Computed values

Q: What does r2SCAN + T-matrix and Boltzmann transport give for the point defect Pd_Zn in zincite (ZnO) (charge +1, 3 unpaired electrons, no free-carrier scattering, 1e20 defects/cm³) (remark: this method missed its lab check on dopants that give free carriers; leaves out scattering by the defect's spin or reorientation; the longest shear waves are probably too slow)?
A: The average phonon-defect relaxation rate 1/τ at 0.5 THz, mass mismatch only is 0.0050 ns⁻¹ and the average phonon-defect relaxation rate 1/τ at 1 THz, mass mismatch only is 0.083 ns⁻¹.

Task: estimate the HSE06 (partly with r2SCAN force constants) + T-matrix and Boltzmann transport result for the point defect Mn_Sn in rutile SnO2 (neutral, 3 unpaired electrons, 1e20 defects/cm³) (remark: the same calculation in r2SCAN missed its lab check; leaves out scattering by the defect's spin or reorientation).
Answer: average phonon-defect relaxation rate 1/τ at 1.5 THz, mass mismatch only 0.22 ns⁻¹, average phonon-defect relaxation rate 1/τ at 2 THz, mass mismatch only 0.72 ns⁻¹, average phonon-defect relaxation rate 1/τ at 3 THz, mass mismatch only 4.5 ns⁻¹, average phonon-defect relaxation rate 1/τ at 4 THz, mass mismatch only 21 ns⁻¹, average phonon-defect relaxation rate 1/τ at 6 THz, mass mismatch only 43 ns⁻¹ and average phonon-defect relaxation rate 1/τ at 8 THz, mass mismatch only 31 ns⁻¹

Task: estimate the r2SCAN + T-matrix and Boltzmann transport result for the point defect Pb_Si in beta-Si3N4 (neutral, 1e20 defects/cm³) (remark: this method missed its lab check; this method makes the pure crystal's conductivity far too high).
Answer: average phonon-defect relaxation rate 1/τ at 2 THz, mass mismatch only 9.5 ns⁻¹, average phonon-defect relaxation rate 1/τ at 3 THz, mass mismatch only 140 ns⁻¹, average phonon-defect relaxation rate 1/τ at 4 THz, mass mismatch only 500 ns⁻¹, average phonon-defect relaxation rate 1/τ at 6 THz, mass mismatch only 130 ns⁻¹, average phonon-defect relaxation rate 1/τ at 8 THz, mass mismatch only 82 ns⁻¹ and average phonon-defect relaxation rate 1/τ at 12 THz, mass mismatch only 71 ns⁻¹

Task: estimate the PBEsol (partly with r2SCAN force constants) + T-matrix and Boltzmann transport result for the point defect Cr_Mg in B1 MgO (neutral, 4 unpaired electrons, 1e20 defects/cm³) (remark: the same calculation in r2SCAN missed its lab check; leaves out scattering by the defect's spin or reorientation; sensitive to a small gap between the defect's levels).
Answer: average phonon-defect relaxation rate 1/τ at 2 THz, mass mismatch only 0.15 ns⁻¹, average phonon-defect relaxation rate 1/τ at 3 THz, mass mismatch only 0.99 ns⁻¹, average phonon-defect relaxation rate 1/τ at 4 THz, mass mismatch only 4.9 ns⁻¹, average phonon-defect relaxation rate 1/τ at 6 THz, mass mismatch only 95 ns⁻¹, average phonon-defect relaxation rate 1/τ at 8 THz, mass mismatch only 37 ns⁻¹ and average phonon-defect relaxation rate 1/τ at 12 THz, mass mismatch only 16 ns⁻¹

Q: What does r2SCAN + T-matrix and Boltzmann transport give for Ca on C's site in 4H-SiC (P63mc) (4H polytype, hexagonal (h) C site, charge +2, Ca relaxed off the site, no free-carrier scattering, 1e20 defects/cm³) (remark: this method missed its lab check on dopants that give free carriers; rough, as its electronic state depends on the k-points)?
A: The average phonon-defect relaxation rate 1/τ at 2 THz, mass mismatch only is 0.075 ns⁻¹, the average phonon-defect relaxation rate 1/τ at 3 THz, mass mismatch only is 0.42 ns⁻¹, the average phonon-defect relaxation rate 1/τ at 4 THz, mass mismatch only is 1.5 ns⁻¹, the average phonon-defect relaxation rate 1/τ at 6 THz, mass mismatch only is 13 ns⁻¹, the average phonon-defect relaxation rate 1/τ at 8 THz, mass mismatch only is 70 ns⁻¹ and the average phonon-defect relaxation rate 1/τ at 12 THz, mass mismatch only is 29 ns⁻¹.

Q: What does PBEsol (partly with r2SCAN force constants) + T-matrix and Boltzmann transport give for Ge on Zn's site in zinc-blende ZnSe (F-43m) (charge +2, no free-carrier scattering, 1e20 defects/cm³) (remark: the same calculation in r2SCAN missed its lab check on dopants that give free carriers; the change in the bonds probably reaches beyond the atoms calculated)?
A: The average phonon-defect relaxation rate 1/τ at 0.5 THz, mass mismatch only is 0.00025 ns⁻¹, the average phonon-defect relaxation rate 1/τ at 1 THz, mass mismatch only is 0.0063 ns⁻¹, the average phonon-defect relaxation rate 1/τ at 1.5 THz, mass mismatch only is 0.091 ns⁻¹, the average phonon-defect relaxation rate 1/τ at 2 THz, mass mismatch only is 0.56 ns⁻¹ and the average phonon-defect relaxation rate 1/τ at 3 THz, mass mismatch only is 0.35 ns⁻¹.

Task: estimate the HSE06 (partly with r2SCAN force constants) + T-matrix and Boltzmann transport result for the point defect Sb_Ga in rhombohedral zinc indium gallium oxide ZnInGaO4 (#160) (ordered model, charge +2, no free-carrier scattering, 1e20 defects/cm³) (remark: the same calculation in r2SCAN missed its lab check on dopants that give free carriers; the real, disordered material conducts heat much less well).
Answer: average phonon-defect relaxation rate 1/τ at 1.5 THz, mass mismatch only 0.33 ns⁻¹

Task: estimate the HSE06 (partly with r2SCAN force constants) + T-matrix and Boltzmann transport result for Pd on Ga's site in wurtzite GaN (P63mc) (neutral, 3 unpaired electrons, 1e20 defects/cm³) (remark: the same calculation in r2SCAN missed its lab check; leaves out scattering by the defect's spin or reorientation).
Answer: average phonon-defect relaxation rate 1/τ at 1 THz, mass mismatch only 0.013 ns⁻¹, average phonon-defect relaxation rate 1/τ at 1.5 THz, mass mismatch only 0.070 ns⁻¹, average phonon-defect relaxation rate 1/τ at 2 THz, mass mismatch only 0.25 ns⁻¹, average phonon-defect relaxation rate 1/τ at 3 THz, mass mismatch only 2.1 ns⁻¹, average phonon-defect relaxation rate 1/τ at 4 THz, mass mismatch only 18 ns⁻¹ and average phonon-defect relaxation rate 1/τ at 6 THz, mass mismatch only 17 ns⁻¹